DFT results

Compound	Space group	System	measured	Functional	Remark	Result
Fe	P6/mmm	(10-10) surface, 7.8 Å film	Fe (Im-3m): work function 4.7 eV (approximate)	SCAN+rVV10	doubtful	work function 4.34 eV
Hg2Zn2STe3	Cm	(010) surface, 6.5 Å film	-	hybrid DFT (HSE06)	-	electron affinity χ 3.73 eV
AuIn2Ni (10-10)	P-3m1	d_slab = 14.4 Å	-	DFT-PBEsol	-	surface energy per unit area 0.91 J/m^2
CHfNZr	I-4m2	neutral N vacancy (V_N), 32-site supercell, all Δμ = 0 relative to the elemental phases	-	PET-OMat-S (machine-learned potential)	-	formation energy 3.62 eV
WO3 (tungsten trioxide)	Pm-3m	Au on the W site (Au_W), substitution level 1/8	-	PBEsol+SOC	doubtful	total magnetization of the cell 0.008 Bohr magnetons; largest single-site spin moment (m_max) 0.001 Bohr magnetons
AuCd-type NbPt (100)	-	d_slab = 6.9 Å	-	hybrid DFT (HSE06)	-	density of electronic states g(E) within roughly 0.2 eV on either side of the Fermi level 0.854 states/eV per atom
Cd2Mg3S8Zn3	Pm	-	-	B3PW91	-	computed maximum bandgap in the neighbourhood of the Fermi energy 3.296 eV; computed HOMO-LUMO energy gap ΔEHL 3.296 eV
Au8Cu3	C2/m	neutral H interstitial (H_i), 33-atom supercell	-	hybrid DFT (HSE06)	-	density of electronic states g(E) within roughly 0.4 eV on either side of the Fermi level 0.233 states/eV per atom
INU	-	isolated sheet	-	DFT-PBEsol	-	unit-cell edge length a 3.847 Å; thickness d from the bottommost to the topmost atom 6.098 Å
hexagonal lanthanum oxysulfide	P-3m1	As on the S site (As_S), 25% As-doped, under +3% (0001) epitaxial strain	-	DFT-PBEsol	-	unit-cell edge length a 4.141 Å; cell parameter along the c axis 6.802 Å; mean dopant–neighbour distance over the 6 closest atoms 3.091 Å; per-atom volume change ΔV/V0 1.776 %
Ga2PoTe3Zn	Cm	-	-	DFT-PBEsol	-	formation energy per atom -0.27 eV/atom
SrRhNiSb2	P4/nmm	-	-	MACE-MPA-0 (machine-learned potential)	-	single-crystal elastic constant C44 33.89 GPa; Poisson's ratio from the Hill-averaged bulk and shear moduli 0.322; aggregate compressional wave velocity VP 3.946 km s⁻¹; polycrystalline shear wave velocity 2.021 km s⁻¹; Debye temperature from elastic constants 241.6 K
stannite copper cadmium germanium selenide	-	Sr on the Cd site (Sr_Cd), substitution level 1/4	-	hybrid DFT (HSE06)	-	unit-cell edge length a 5.916 Å; cell parameter along the c axis 10.94 Å; mean dopant–neighbour distance over the 4 closest atoms 2.905 Å; per-atom volume change ΔV/V0 2.293 %
BaMgH4	Cmcm	(110) surface, 3.9 Å film	-	MS-B86bl	-	electron affinity χ 1.49 eV
Nb2W2S7Te	P3m1	Ta substituting for W (site 2 of 2), 1 in 6	-	r²SCAN+D3(BJ)	-	substitution energy E_sub -1.24 eV
chalcopyrite zinc germanium phosphide	I-42d	-	band gap 2.2 eV	hybrid DFT (HSE06)	-	computed maximum bandgap in the neighbourhood of the Fermi energy 1.936 eV; computed HOMO-LUMO energy gap ΔEHL 1.936 eV
Li3PS4 (lithium thiophosphate)	I-42m	-	-	DFT-PBEsol	-	V/N 19.1 Å³/atom
Rh2SrZn	-	slab model of the (11-20) surface, thickness ≈ 11 Å, indices referred to the ordered cell, Ir substituted for the outermost Rh	-	DFT (r2SCAN)	-	computed E_gap 0.00 eV
ordered Cd0.125Zn0.875O	Pmm2	-	-	HSEsol	-	computed maximum bandgap in the neighbourhood of the Fermi energy 1.976 eV; computed HOMO-LUMO energy gap ΔEHL 1.976 eV
BaH4O4P2	P2/c	neutral O vacancy (V_O), 44-atom supercell	-	r²SCAN+D3(BJ)	-	computed maximum bandgap in the neighbourhood of the Fermi energy 3.989 eV; computed HOMO-LUMO energy gap ΔEHL 3.989 eV
AlGa3N6Sc2 (100)	C2/m	d_slab = 13.6 Å	-	HISS+SOC	doubtful: it includes the strain energy of another functional's geometry	surface energy per unit area 2.42 J/m^2
Cd2SSe	R3m	neutral Cd vacancy (site 2 of 8), 48-atom cell	-	DFT (r2SCAN)	-	average displacement of first-nearest-neighbor atoms away from the defect site -0.072 Å; largest displacement of a host atom 0.262 Å
CuAl4	I4/mmm	neutral H interstitial, 25-atom cell, Al-rich	-	DFT-PBEsol	-	formation energy 0.60 eV
PdNiAuIn2	P3m1	(11-20) surface, 4.3 Å film	-	r²SCAN+rVV10	doubtful	density of electronic states g(E) within roughly 0.2 eV on either side of the Fermi level 0.581 states/eV per atom
AgGa2Pt3 (110)	P4/mmm	d_slab = 6.1 Å	-	DFT-PBEsol	-	surface energy per unit area 1.34 J/m^2
Br6CaCsIn	P312	-	-	DFT-PBEsol	-	Voigt–Reuss–Hill shear modulus 4.13 GPa; VRH Young's modulus 11.12 GPa; single-crystal elastic constant C11 21.64 GPa; single-crystal elastic constant C12 12.27 GPa; single-crystal elastic constant C13 8.83 GPa
Co9IrRu4	P3m1	-	-	DFT-PBEsol	-	formation energy per atom 0.11 eV/atom
InNaSe2 (11-20)	R-3m	d_slab = 7.9 Å	-	DFT (r2SCAN)	-	average nearest-neighbor distance 2.691 Å; z_max − z_min of the slab's atomic positions 6.903 Å; smallest interatomic separation 2.602 Å
ZrO2 (zirconia)	-	slab model of the (110) surface, ~7 Å thick	-	HSE12s	-	computed minimum direct energy gap 5.548 eV
ScOCl (scandium oxychloride)	Pmmn	isolated sheet, 1-layer slab	-	r²SCAN+D3(BJ)	-	cleavage energy 0.22 J/m^2
C3Hf5N3Zr	P3m1	neutral C on the N site (C_N) (site 2 of 3), 36-site supercell, all Δμ = 0 relative to the elemental phases	-	r²SCAN+SOC	doubtful: it includes the strain energy of another functional's geometry	formation energy 1.25 eV
BiRhSr (010)	P2_1/m	d_slab = 9.0 Å	-	WC	-	density of electronic states g(E) within roughly 0.2 eV on either side of the Fermi level 0.741 states/eV per atom